Simulation summary

| Formula | Symmetry | Case | Functional | Conduction band minimum below the vacuum level [eV] |
|---|---|---|---|---|
| Ge2SSe | P21/m | sheet, 2 layers | optB88-vdW | 3.77 |